With r2SCAN+U, we obtain for Ba3 Ni2 O6 [I4/mmm, tetragonal] a total magnetic moment per atom of 0.00 Bohr magnetons per atom.

Calculations on Cs3Eu4Cl12 [Im-3] with r2SCAN+rVV10 yield a total magnetic moment per atom of 1.42 Bohr magnetons per atom.

Calculations on tetragonal BiCoO3 [P4mm] with r2SCAN+U yield a total magnetic moment per atom of 0.00 Bohr magnetons per atom.

With r²SCAN, we obtain for Ca1 Co4 Ga8 [I4/mmm, tetragonal] a total magnetic moment per atom of 0.00 Bohr magnetons per atom.